First-principles data

Compound & Space group & Functional & Shortest Nb–neighbor distance in the first coordination shell [Å] & Maximum first-shell Nb–neighbour separation r_max [Å] \\
\hline
Br2ClNbO & C2 & r²SCAN+D3(BJ) & 1.779 & 1.779 \\